Calculated properties

crystal & space group & method & theoretical band gap E_g [eV] \\
\hline
ordered Zr2In0.5Al0.5 & P-6m2 & SOGGA11 & 0.0 \\